Computed values

Calculations on an O atom (bonded to 2 Al at 1.87 to 1.89 Å and 2 Zr at 2.19 to 2.21 Å; 0.4 Å into the amorphous ZrO2 from the interface) in a stack of non-crystalline ZrO₂ layer over a non-crystalline Al₂O₃ underlayer with r2SCAN ΔSCF on HSE06 geometries (remark: atoms' shifts narrowly missed their lab check; one small model of the interface) yield a core-level O 1s binding-energy shift (relative to the mean line inside the amorphous ZrO2) of 0.59 eV. Calculations on an O atom (bonded to C and Hf) of intact adsorbed Hf(OMe)4 on hydroxylated monoclinic HfO₂(1̄11) surface (2.3 terminal OH/nm², 2.3 bridging OH/nm²) (adsorbed at a surface density of 0.76 × 10¹⁴ per cm²) with r2SCAN ΔSCF on r2SCAN+rVV10 geometries (remark: not checked against measurements; a bond of the surface opens) yield a core-level O 1s binding-energy shift (relative to O bonded to C and Hf in gaseous Hf(OMe)4) of -0.31 eV, an initial-state part of the O 1s shift (relative to O bonded to C and Hf in gaseous Hf(OMe)4) of 0.71 eV and a final-state (screening) part of the O 1s shift (relative to O bonded to C and Hf in gaseous Hf(OMe)4) of -1.02 eV. Calculations on an O atom (bonded to 3 Al at 1.73 to 1.91 Å; 2.2 Å from the defect's centre; 5.2 Å into the amorphous Al2O3 from the interface) at an O vacancy (charge 0; 4.4 Å into the amorphous Al2O3 from the interface) in a stack of non-crystalline Al₂O₃ layer over a non-crystalline SiO₂ underlayer with r2SCAN ΔSCF on HSE06 geometries (remark: atoms' shifts narrowly missed their lab check; one small model of the interface; includes a wider rearrangement of the stack; atoms move off their sites) yield a core-level O 1s binding-energy shift (relative to the mean line inside the amorphous Al2O3 without the defect) of -0.75 eV. Calculations on an O atom (neighbours Ga at 1.84 Å (which has 4 O), Zn at 1.92 Å (4 O), In at 2.07 Å (5 O)) in amorphous InGaZnO4 of low density (5.53 g/cm³) (defect-free, quenched sample 8) with r2SCAN ΔSCF (remark: not checked against measurements; a learned potential made the glass) yield a core-level O 1s binding-energy shift (relative to its element's mean in the defect-free film) of 0.49 eV. With HSE06 ΔSCF, we obtain for an O atom (bonded to 1 Si at 1.67 Å and 2 Hf at 2.10 to 2.11 Å; 2.3 Å from the defect's centre; 0.3 Å into the monoclinic HfO2 from the interface) at an O vacancy (charge +1; spin moment 1 μB; 2.6 Å into the monoclinic HfO2 from the interface) in a stack of monoclinic HfO2(001) on amorphous SiO2 (remark: atoms' shifts narrowly missed their lab check; one small model of the interface; the mean of any spin-split line) a core-level O 1s binding-energy shift (relative to the mean line inside the monoclinic HfO2 without the defect) of 1.12 eV. Calculations on an O atom (in ClMoO2; bonded to Mo, and to La of the surface; one of 2 alike) of the adsorbed product of the step MoO2Cl2 → MoO2Cl* + Cl* on bare hexagonal La2O3(0001) (coverage 0.83 per nm²) with HSE06 ΔSCF on r2SCAN+rVV10 geometries (remark: not checked against measurements; the product may have lower forms; a little less sure, as it converged slowly) yield a core-level O 1s binding-energy shift (relative to O bonded to Mo in gaseous MoO2Cl2) of -4.10 eV. With r2SCAN ΔSCF, we obtain for an O atom (neighbours Ga at 1.84 Å (which has 4 O), Ga at 1.88 Å (5 O), In at 2.17 Å (5 O)) in amorphous multicomponent oxide with In, Ga and Zn cations in a mole ratio of 1:3:2 (pristine, quenched model 7) (remark: not checked against measurements; a learned potential made the glass) a core-level O 1s binding-energy shift (relative to its element's mean in the defect-free film) of 0.29 eV. Calculations on an O atom (neighbours In at 2.01 Å (which has 5 O), In at 2.12 Å (6 O), In at 2.20 Å (5 O); 2.64 Å from the defect) at an O vacancy holding one H (charge -1; as H on metal; the missing O was bonded to 2 In and 1 Ga; nearest metals In at 1.9 Å, In at 2.1 Å, Ga at 2.9 Å, In at 3.1 Å and Ga at 3.2 Å) in amorphous multicomponent oxide with In, Ga and Zn cations in a mole ratio of 4:2:3 with r2SCAN ΔSCF (remark: not checked against measurements; a learned potential made the glass; it may ionize in a larger cell; metals trap two of the electrons, and in HSE06 such forms are almost never as stable as charge +1; includes a lasting rearrangement of the glass; without the cell's charged background, about 0.2 eV higher per unit of positive charge) yield a core-level O 1s binding-energy shift (relative to its element's mean in the defect-free film) of -0.63 eV. Calculations on an O atom (in C3NiO3; bonded to C; one of 3 alike) of reacted Ni(CO)4 (split into C3NiO3 (on Ni and Si) and CO (on Ni)) on clean NiSi(010) (Pnma setting, b the shortest axis) (adsorbed at a surface density of 0.89 × 10¹⁴ per cm²) with r2SCAN ΔSCF on r2SCAN+rVV10 geometries (remark: not checked against measurements; the thin slab distorts; the surface is metastable, as it has a lower form; other products may be lower) yield a core-level O 1s binding-energy shift (relative to O bonded to C in gaseous Ni(CO)4, after adding the adsorbate-free surface's work function) of -2.74 eV, an initial-state part of the O 1s shift (relative to O bonded to C in gaseous Ni(CO)4, after adding the adsorbate-free surface's work function) of -0.10 eV and a final-state (screening) part of the O 1s shift (relative to O bonded to C in gaseous Ni(CO)4, after adding the adsorbate-free surface's work function) of -2.64 eV. Calculations on an O atom (neighbours Zn at 1.95 Å (which has 5 O), Zn at 1.96 Å (4 O), Zn at 2.07 Å (4 O), In at 2.20 Å (4 O); 3.38 Å from the defect) at an O vacancy (charge 0; the missing O was bonded to 2 In and 2 Zn; nearest metals Zn at 1.7 Å, In at 1.7 Å, In at 2.3 Å, Zn at 3.0 Å and Ga at 3.5 Å) in amorphous In-Ga-Zn oxide (In:Ga:Zn = 1:1:2) with r2SCAN ΔSCF (remark: not checked against measurements; a learned potential made the glass; the structure isn't a minimum in HSE06) yield a core-level O 1s binding-energy shift (relative to its element's mean in the defect-free film) of -0.09 eV. With LAK ΔSCF on r2SCAN geometries, we obtain for an O atom (neighbours Ga at 1.82 Å (which has 4 O), In at 2.09 Å (6 O), In at 2.18 Å (5 O); 2.33 Å from the defect) at interstitial H (charge -1; as H on metal; nearest metals Zn at 1.6 Å, In at 1.9 Å, Ga at 2.8 Å, In at 2.9 Å and In at 2.9 Å) in amorphous multicomponent oxide with In, Ga and Zn cations in a mole ratio of 1:2:1 (remark: not checked against measurements; a learned potential made the glass; usually not the lowest form at this charge; without the cell's charged background, about 0.2 eV higher per unit of positive charge) a core-level O 1s binding-energy shift (relative to its element's mean in the defect-free film) of -0.58 eV. With HSE06 ΔSCF on r2SCAN+rVV10 geometries, we obtain for an O atom (in ClMoO2; bonded to Mo, and to In of the surface; one of 2 alike) of the adsorbed product of the step MoO2Cl2 → MoO2Cl* + Cl* on bare bixbyite In2O3(111) (coverage 0.56 per nm²) (remark: not checked against measurements; the product may have lower forms) a core-level O 1s binding-energy shift (relative to O bonded to Mo in gaseous MoO2Cl2) of -1.91 eV. With HSE06 ΔSCF on r2SCAN geometries, we obtain for a Sb-for-Al substitution in alpha-Al₂O₃ [R3̄c] (charge +2, atom: O with 3 Al at 1.89 to 2.06 Å and 1 Sb at 1.93 Å, 1.9 Å from the defect) (remark: such values missed their lab check) a core-level O 1s binding-energy shift (relative to the perfect crystal) of 1.74 eV. With PBEsol ΔSCF on r2SCAN+rVV10 geometries, we obtain for an O atom (in C3H9O3Si; bonded to H and O; accepting an H bond from O, donating an H bond to O) of the adsorbed product of the step O-SiMe3* + O3 → O-SiMe2(CH2-OOOH)* (earlier: SiMe3(NMe2) binds at O-H and loses NMe2 as HNMe2) on α-cristobalite SiO2(101) with 4.9 single silanols per nm² (coverage 0.61 per nm²) (remark: not checked against measurements; the product may have lower forms; less sure, as electrons probably drifted into a level that the hole pulls down) a core-level O 1s binding-energy shift (relative to O bonded to O in gaseous O3) of -2.09 eV. Calculations on an O atom (bonded to 2 Si of the surface) of reacted N2O (split into N2 (with no bond to the surface) and O (on Si)) on Si(111), with one H on each top Si atom (coverage 0.87 per nm²) with HSE06 ΔSCF on r2SCAN+rVV10 geometries (remark: not checked against measurements; other products may be lower) yield a core-level O 1s binding-energy shift (relative to O bonded to N in gaseous N2O) of -5.96 eV. With HSE06 ΔSCF on r2SCAN geometries, we obtain for interstitial O neighboring interstitial F in 4H-SiC (4H polytype, charge -1, on the C site with 4 Si at 1.88 to 1.90 Å, atom: O with 1 C at 1.43 Å and 2 Si at 1.63 to 1.91 Å, part of the defect) (remark: such values missed their lab check) a core-level O 1s binding-energy shift (relative to O on C's site at charge +2) of -2.69 eV. With r2SCAN ΔSCF on r2SCAN+rVV10 geometries, we obtain for an O atom (in CHO2; bonded to C, and to Mg of the surface; accepting an H bond from O; one of 2 alike) of reacted HCOOH (split into CHO2 (on Mg) and H (on O)) on bare, unpassivated (100) MgO (adsorbed at a surface density of 0.71 × 10¹⁴ per cm²) (remark: not checked against measurements; other products may be lower) a core-level O 1s binding-energy shift (relative to O bonded to C in gaseous HCOOH) of -2.54 eV, an initial-state part of the O 1s shift (relative to O bonded to C in gaseous HCOOH) of -1.07 eV and a final-state (screening) part of the O 1s shift (relative to O bonded to C in gaseous HCOOH) of -1.47 eV. With HSE06 ΔSCF on r2SCAN geometries, we obtain for an O atom (neighbours Zn at 1.99 Å (which has 4 O), Zn at 2.01 Å (4 O), In at 2.14 Å (5 O), In at 2.31 Å (6 O); 2.35 Å from the defect) at interstitial H (charge -1; as H on metal; nearest metals Zn at 1.5 Å, In at 2.2 Å, Zn at 2.5 Å, In at 2.6 Å and Zn at 2.8 Å) in amorphous In-Zn oxide (In:Zn = 1:2) (remark: not checked against measurements; a learned potential made the glass; usually not the lowest form at this charge; includes a lasting rearrangement of the glass; without the cell's charged background, about 0.2 eV higher per unit of positive charge) a core-level O 1s binding-energy shift (relative to its element's mean in the defect-free film) of -0.02 eV. With PBEsol ΔSCF on HSE06 geometries, we obtain for an O atom (bonded to 2 Si at 1.59 to 1.74 Å with an angle of 125°; 3.4 Å from the defect's centre; 1.4 Å into the amorphous SiO2 from the interface) at an O vacancy with added F (charge -1; 3.8 Å into the amorphous SiO2 from the interface) in a stack of SiO₂ on the (001) surface of Si₀.₇₅Ge₀.₂₅ constrained in plane to the silicon lattice (remark: atoms' shifts narrowly missed their lab check; one small model of the interface; the alloy is an ordered stand-in) a core-level O 1s binding-energy shift (relative to the mean line inside the amorphous SiO2 without the defect) of -1.92 eV, an initial-state part of the O 1s shift (relative to the mean line inside the amorphous SiO2 without the defect) of -0.73 eV and a final-state (screening) part of the O 1s shift (relative to the mean line inside the amorphous SiO2 without the defect) of -1.19 eV. With HSE06 ΔSCF, we obtain for an O atom (bonded to 2 Si at 1.64 Å with an angle of 130°; 3.6 Å from the defect's centre; 1.2 Å into the amorphous SiO2 from the interface) at a Si dangling bond (backed by three Si, a model of the Pb1 centre) (charge 0; spin moment 1 μB; 0.8 Å into the Si from the interface) in a stack of SiO₂-covered Si(001) (model #4) (remark: atoms' shifts narrowly missed their lab check; one small model of the interface; the mean of any spin-split line) a core-level O 1s binding-energy shift (relative to the mean line inside the amorphous SiO2 without the defect) of -0.64 eV. Calculations on an O atom (neighbours Ga at 1.89 Å (which has 4 O), Ga at 1.92 Å (4 O), In at 2.25 Å (5 O), In at 2.53 Å (5 O); 2.51 Å from the defect) at an O vacancy (charge +2; the missing O was bonded to 1 In and 3 Ga; nearest metals In at 2.0 Å, Ga at 2.2 Å, Ga at 2.4 Å, Ga at 2.8 Å and Ga at 3.3 Å) in amorphous In-Ga oxide (In:Ga = 1:5) with HSE06 ΔSCF on r2SCAN geometries (remark: not checked against measurements; a learned potential made the glass; includes a lasting rearrangement of the glass; without the cell's charged background, about 0.2 eV higher per unit of positive charge) yield a core-level O 1s binding-energy shift (relative to its element's mean in the defect-free film) of 0.73 eV. With r2SCAN ΔSCF, we obtain for Mg on Hf's site in HfZrO4 [Pc] (polar orthorhombic phase, Hf and Zr in alternate (001) planes, charge -2, atom: O with 2 Zr at 2.07 to 2.21 Å, 1 Hf at 2.15 Å and 1 Mg at 2.29 Å, 2.3 Å from the defect) (remark: such values missed their lab check) a core-level O 1s binding-energy shift (relative to the same site in the perfect crystal) of -0.77 eV, a core-level O 1s binding-energy shift (relative to the mean over O's sites in the perfect crystal) of -0.55 eV, an initial-state part of the O 1s shift (relative to the same site in the perfect crystal) of -0.78 eV and a final-state (screening) part of the O 1s shift (relative to the same site in the perfect crystal) of 0.01 eV. Calculations on an O atom (in C6H15O3Si; bonded to C and Si; one of 2 alike) of reacted Si(OEt)4 (split into C6H15O3Si (on Mo and O) and C2H5O (on Mo)) on Mo(110) with half a monolayer of O adsorbed at three-fold hollows in a (2×1) pattern (adsorbed at a surface density of 0.89 × 10¹⁴ per cm²) with r2SCAN ΔSCF on r2SCAN+rVV10 geometries (remark: not checked against measurements; other products may be lower; the hole is probably overscreened in this small cell) yield a core-level O 1s binding-energy shift (relative to O bonded to C and Si in gaseous Si(OEt)4, after adding the adsorbate-free surface's work function) of 0.10 eV and a final-state (screening) part of the O 1s shift (relative to O bonded to C and Si in gaseous Si(OEt)4, after adding the adsorbate-free surface's work function) of -1.47 eV. Calculations on an O atom (in ClMoO2; bonded to Mo, and to 2 Cu of the surface) of reacted MoO2Cl2 (split into ClMoO2 (on Cu) and Cl (on Cu)) on clean Cu(100) surface (adsorbed at a surface density of 0.99 × 10¹⁴ per cm²) with r2SCAN ΔSCF on r2SCAN+rVV10 geometries (remark: not checked against measurements; other products may be lower) yield a core-level O 1s binding-energy shift (relative to O bonded to Mo in gaseous MoO2Cl2, after adding the adsorbate-free surface's work function) of -3.46 eV, an initial-state part of the O 1s shift (relative to O bonded to Mo in gaseous MoO2Cl2, after adding the adsorbate-free surface's work function) of -0.33 eV and a final-state (screening) part of the O 1s shift (relative to O bonded to Mo in gaseous MoO2Cl2, after adding the adsorbate-free surface's work function) of -3.13 eV.